Computed values

AM05 run on K4Pt2Te3Se (Cm, monoclinic), -0.8% (100) biaxial strain (remark: doubtful) finished: electron effective mass = 0.40 m0
r2SCAN run on Be3CdS4 (P-43m, cubic) finished: atomic volume = 17.0 Å³/atom
PBEsol run on RuCo2Ir2ZnGa2 (P4mm, tetragonal) finished: net spin moment = 0.51 Bohr magnetons per atom
CHGNet 0.3.0 (machine-learned potential) run on Fe6GaTl (P4/mmm, tetragonal), +1.5% (001) biaxial strain, out-of-plane dimension fixed (remark: doubtful: it relaxed to a cell whose proportions differ from the given one's by over 8%) finished: ΔE vs. the undeformed cell = 4.795 meV per atom, ⟨σ∥⟩ (tension positive) = 3.542 GPa
PBEsol run on Co2Ni9As (P4/mmm, tetragonal), -1.6% (001) biaxial strain finished: a = 3.431 Å, unit-cell edge length c = 10.68 Å, ρ_calc = 9.519 g/cc, average nearest-neighbor distance = 2.426 Å, smallest first-neighbour distance of cobalt = 2.426 Å, longest Co bond length in the first coordination shell = 2.452 Å
LDA run on C12H8AgN5O3 (C2, monoclinic), at 4 GPa finished: electron effective mass = 1.87 m0
PBEsol run on Al3NiRh (P3m1, trigonal) finished: bulk modulus K = 149 GPa
HSE06 run on H2CoO2, two-dimensional crystal, parallel spins finished: net spin moment = 0.60 Bohr magnetons per atom